Computed values

* Sc₆CO₂N₃ in C2/m: r²SCAN closest Sc–N contact distance 2.22 Å, closest Sc–C contact distance 2.24 Å, closest Sc–O contact distance 2.28 Å
* AgZr₄N₂ in Cmcm: r²SCAN closest Zr–N contact distance 2.25 Å, closest Zr–Ag contact distance 2.78 Å
* SnAl₂Ni₉ in P4/mmm: r²SCAN closest Ni–Al contact distance 2.48 Å, dNN(Ni–Ni) 2.48 Å, closest Ni–Sn contact distance 2.54 Å
* Cs₃Sb₂Br₃Cl₆ in P3̄m1: r²SCAN+rVV10 closest Sb–Cl contact distance 2.51 Å, closest Sb–Br contact distance 2.92 Å, closest Cs–Cl contact distance 3.68 Å, closest Cs–Br contact distance 3.83 Å
* Y₃CeNa₃Se₈ in R3̄m: r²SCAN+rVV10 closest Ce–Se contact distance 2.86 Å, closest Y–Se contact distance 2.86 Å, closest Na–Se contact distance 3.00 Å
* Au₅Ba₂Si₂ in P4/mmm: r²SCAN closest Au–Si contact distance 2.43 Å, closest Ba–Au contact distance 3.35 Å
* ordered Rb₀.₇₅K₀.₂₅Cl in Pm3̄m: r²SCAN+rVV10 closest K–Cl contact distance 3.24 Å, closest Rb–Cl contact distance 3.24 Å
* In₃TiZr₂ in Cmmm: r²SCAN closest Zr–Ti contact distance 3.05 Å, dNN(In–In) 3.06 Å
* Al₈Cu₄Np in I4/mmm: r²SCAN dNN(Cu–Cu) 2.54 Å, closest Cu–Al contact distance 2.55 Å, dNN(Al–Al) 2.67 Å, closest Np–Al contact distance 3.05 Å
* Ba2GaSe4 in P21/c: r²SCAN+rVV10 closest Ga–Se contact distance 2.35 Å, dNN(Se–Se) 2.39 Å, closest Ba–Se contact distance 3.23 Å
* lanthanum diselenide in P4bm: r²SCAN+rVV10 dNN(Se–Se) 2.51 Å, closest La–Se contact distance 2.96 Å
* Mo₂Nb₆Ti in C2/m: r²SCAN closest Nb–Mo contact distance 2.75 Å, dNN(Nb–Nb) 2.76 Å, closest Ti–Mo contact distance 2.79 Å
* Rh₃FeMn₂ in P4/mmm: r²SCAN closest Fe–Rh contact distance 2.58 Å, closest Mn–Rh contact distance 2.61 Å
* Tl2PbRuF8 in P2/m: r²SCAN closest Ru–F contact distance 1.87 Å, closest Pb–F contact distance 2.47 Å, closest Tl–F contact distance 2.61 Å
* Ga₄Ca₃Ge₄ in Immm: r²SCAN dNN(Ge–Ge) 2.59 Å, closest Ga–Ge contact distance 2.60 Å, closest Ca–Ge contact distance 3.09 Å
* ReAg₃I₂Cl₆ in C2/m: r²SCAN+rVV10 closest Re–Cl contact distance 2.32 Å, closest Ag–I contact distance 2.74 Å, closest Ag–Cl contact distance 2.81 Å
* D023 Ag₃Mg: r²SCAN dNN(Ag–Ag) 2.89 Å, closest Mg–Ag contact distance 2.89 Å
* Tc₃CrLi₂O₈ in R3m: r²SCAN+U closest Li–O contact distance 1.85 Å, closest Cr–O contact distance 1.98 Å, closest Tc–O contact distance 2.00 Å
* Cu₂SbBr₆ in C2/m: r²SCAN+rVV10 closest Cu–Br contact distance 2.36 Å, closest Sb–Br contact distance 2.80 Å
* PuRb₂O₂Br₄ in C2/m: r²SCAN+rVV10 closest Pu–O contact distance 1.73 Å, closest Pu–Br contact distance 2.83 Å, closest Rb–Br contact distance 3.46 Å
* Y₅BSe₄ in I4/m: r²SCAN closest Y–B contact distance 2.58 Å, closest Y–Se contact distance 2.86 Å
* La4P2SeBr in P2/m: r²SCAN+rVV10 closest La–P contact distance 2.89 Å, closest La–Se contact distance 3.13 Å, closest La–Br contact distance 3.19 Å
* LaAu2ZnGe in I-4m2: r²SCAN closest Au–Ge contact distance 2.58 Å, closest Au–Zn contact distance 2.58 Å, closest La–Au contact distance 3.41 Å
* tungsten ditelluride in P6̄m2: r²SCAN+rVV10 closest W–Te contact distance 2.72 Å
* ordered In₀.₂Ga₀.₄Al₀.₄ in C2/m: r²SCAN dNN(Ga–Ga) 2.48 Å, closest Ga–Al contact distance 2.61 Å, closest In–Ga contact distance 2.92 Å
* Mo₃VNb₄ in Pmmm: r²SCAN closest Nb–Mo contact distance 2.75 Å, closest Nb–V contact distance 2.78 Å
* ScNH₃Cl₃ in P1̄: r²SCAN+rVV10 closest N–H contact distance 1.02 Å, closest Sc–N contact distance 2.23 Å, closest H–Cl contact distance 2.33 Å, closest Sc–Cl contact distance 2.39 Å
* ZnNi₃Y₂Si₄ in P4̄m2: r²SCAN closest Ni–Si contact distance 2.28 Å, closest Zn–Si contact distance 2.42 Å, closest Y–Si contact distance 3.00 Å
* PbIn₂AgBa in I4mm: r²SCAN closest Ag–In contact distance 2.83 Å, closest Ag–Pb contact distance 2.86 Å, closest Ba–Pb contact distance 3.69 Å
* bismuth-IV: r²SCAN+rVV10 dNN(Bi–Bi) 3.24 Å
* CaAu10Al2 in Fmmm: r²SCAN closest Au–Al contact distance 2.65 Å, dNN(Au–Au) 2.79 Å, closest Ca–Au contact distance 3.01 Å
* IrRuYGe₂ in I4̄m2: r²SCAN closest Ir–Ge contact distance 2.43 Å, closest Ru–Ge contact distance 2.43 Å, closest Y–Ge contact distance 3.22 Å